Computed values

r²SCAN gives LuNiC2 [Amm2] a total magnetic moment per atom of 0.00 Bohr magnetons per atom.
r²SCAN gives CsLiNpS3 [Cmcm] a total magnetic moment per atom of 0.00 Bohr magnetons per atom.
r2SCAN+rVV10 predicts that Rb2ReI2Br4 [I4/m] has a total magnetic moment per atom of 0.00 Bohr magnetons per atom.
r2SCAN+rVV10 predicts that half-Heusler VRuSb [F-43m] has a total magnetic moment per atom of 0.00 Bohr magnetons per atom.
GGA-PBE predicts that B2 HfOs has a total magnetic moment per atom of 0.00 Bohr magnetons per atom.
GGA-PBE gives PbHfS3 [Pnma] a total magnetic moment per atom of 0.00 Bohr magnetons per atom.
r2SCAN+U+rVV10 gives PdCrF6 [P-1] a total magnetic moment per atom of 0.00 Bohr magnetons per atom.
r2SCAN+U gives Li2CaSiO4 [I-42m] a total magnetic moment per atom of 0.00 Bohr magnetons per atom.
r²SCAN predicts that BeSiAsP [I212121] has a total magnetic moment per atom of 0.00 Bohr magnetons per atom.
GGA-PBE predicts that CsScTe2 [P63/mmc] has a total magnetic moment per atom of 0.00 Bohr magnetons per atom.
r²SCAN gives Sr4Au9In13 [P-6m2] a total magnetic moment per atom of 0.00 Bohr magnetons per atom.
r²SCAN predicts that ScPO4 [P6422] has a total magnetic moment per atom of 0.00 Bohr magnetons per atom.